compound	symmetry	theory	result
cobalt distannide	I4/mcm, #140	DFT (r2SCAN)	ρλ along the worst axis 22.3 ×10⁻¹⁶ Ω m²
Si4 Ta3 Zr2	P21/c, #14	DFT (r2SCAN)	ρλ along the worst axis 26.7 ×10⁻¹⁶ Ω m²
Ge2 Mg1 Pt7	I4/mmm, #139	DFT (r2SCAN)	ρλ along the worst axis 17.3 ×10⁻¹⁶ Ω m²
Zr2CoAl3	P63/mmc	DFT (r2SCAN)	ρλ along the worst axis 26.0 ×10⁻¹⁶ Ω m²; spin polarization of the current 17 %
GaTi5S8	C2/m	DFT (r2SCAN)	ρλ along the worst axis 115 ×10⁻¹⁶ Ω m²
As1 Sb3 Zr5	P63/mcm, #193	DFT (r2SCAN)	ρλ along the worst axis 22.3 ×10⁻¹⁶ Ω m²
Ba1 Li1 Pt2 Sn2	P-3m1, #164	DFT (r2SCAN)	ρλ along the worst axis 108 ×10⁻¹⁶ Ω m²
Ag1 Sc6 Te2	Pnma, #62	DFT (r2SCAN)	ρλ along the worst axis 110 ×10⁻¹⁶ Ω m²; spin polarization of the current 19 %